r2SCAN run on Ir₂O₇Sr₃ (space group P2/c) finished: electric field gradient Vzz at Ir = 22.2 ×10²¹ V/m², EFG asymmetry parameter η at the Ir site = 0.27, Ir quadrupolar coupling magnitude = 438 MHz, frequency of the uppermost Ir NQR line = 222 MHz
r2SCAN+rVV10 run on Hg6TiAs4Cl7 (space group Pa-3) finished: electric field gradient Vzz at Hg = -64.7 ×10²¹ V/m², EFG asymmetry parameter η at the Hg site = 0.10, Hg quadrupolar coupling magnitude = 606 MHz, frequency of the uppermost Hg NQR line = 303 MHz
r2SCAN run on BIrPt (space group P2₁/m) finished: electric field gradient Vzz at Ir = 3.52 ×10²¹ V/m², EFG asymmetry parameter η at the Ir site = 0.67, Ir quadrupolar coupling magnitude = 69.5 MHz, frequency of the uppermost Ir NQR line = 37.3 MHz, electric field gradient Vzz at Pt = -2.75 ×10²¹ V/m², EFG asymmetry parameter η at the Pt site = 0.90
r2SCAN run on AuGa₂MgSr (space group Imm2) finished: electric field gradient Vzz at Au = 17.6 ×10²¹ V/m², EFG asymmetry parameter η at the Au site = 0.35, Au quadrupolar coupling magnitude = 233 MHz, frequency of the uppermost Au NQR line = 119 MHz
r2SCAN run on Al₂Au₂Ca (space group I4/mmm) finished: electric field gradient Vzz at Au = -5.77 ×10²¹ V/m², EFG asymmetry parameter η at the Au site = 0.00
r2SCAN run on La₂MgPt₂ (space group P4/mbm) finished: electric field gradient Vzz at Pt = 18.3 ×10²¹ V/m², EFG asymmetry parameter η at the Pt site = 0.93
r2SCAN run on IrSi₃Y (space group I4mm) finished: electric field gradient Vzz at Ir = -9.53 ×10²¹ V/m², EFG asymmetry parameter η at the Ir site = 0.00, Ir quadrupolar coupling magnitude = 188 MHz, frequency of the uppermost Ir NQR line = 94.0 MHz
r2SCAN run on MgPtSn₂ (space group P2₁/m) finished: electric field gradient Vzz at Pt = 1.87 ×10²¹ V/m², EFG asymmetry parameter η at the Pt site = 0.41
r2SCAN run on platinum digermanide (space group P2₁/c) finished: electric field gradient Vzz at Pt = 9.28 ×10²¹ V/m², EFG asymmetry parameter η at the Pt site = 0.59
r2SCAN run on Ca₂IrNi₃Sn₄ (space group P4̄m2) finished: electric field gradient Vzz at Ir = -2.48 ×10²¹ V/m², EFG asymmetry parameter η at the Ir site = 0.00
r2SCAN run on Al₂Ir₂Mn₃Ti (space group P4̄m2) finished: electric field gradient Vzz at Ir = 7.81 ×10²¹ V/m², EFG asymmetry parameter η at the Ir site = 0.01
r2SCAN+rVV10 run on Cl₇Cs₃Os (space group P4/mbm) finished: electric field gradient Vzz at Os = 41.0 ×10²¹ V/m², EFG asymmetry parameter η at the Os site = 0.04, Os quadrupolar coupling magnitude = 854 MHz, frequency of the uppermost Os NQR line = 427 MHz